First-principles data

Crystal, System, Functional, Remark, In-As WBO (bond to leaving group), IAO-derived charge of the indium center [e], IAO-derived partial atomic charge on the As being displaced [e]
the third transition state in the aqueous oxidation of the In-As bond of In(OH)2(H2O)-AsH2 (a cluster model of InAs) by H2O2, "4 further explicit waters, etchant at 1 mol/L, multistep oxidation; at this point: In-As breaks", ωB97M-V/SMD//B3LYP-D4, the vibrations don't confirm a saddle, 0.22, 1.51, 0.64